[DD-r2SCANH] BaCu₂HfS₄ (No. 23): calculated min. direct gap = 2.919 eV
[HSE06 hybrid DFT] Co₂SbAsS₂ (No. 4): highest zone-center phonon frequency of the computed cell = 406.6 1/cm, mixing energy relative to CoAsS and CoSbS in the Pca21 structure = 23.53 meV atom⁻¹
[DFT (PBEsol)] Y₂CuSn (No. 123): Debye temperature derived from elastic moduli = 245.2 K
[HSE06 hybrid DFT] NbIr (No. 123): lowest zone-center optical phonon frequency (negative if imaginary) = 149.1 1/cm